First-principles data

crystal	symmetry	case	method	remark	result
NiOF3	#12	-	rVV10	without LO-TO splitting	top zone-centre optical mode 1573 cm⁻¹
TaP	I41md	+2% uniaxial strain along [001]	r²SCAN+rVV10	-	E_strain 4.365 meV atom⁻¹; uniaxial stress σ (positive in tension) 4.564 GPa
Sr4Rh3P	Pmm2	-	r²SCAN	-	heat of formation -0.5 eV/atom
ZrHfCu	I4mm	-	GGA-PBEsol	-	heat of formation -0.2 eV/atom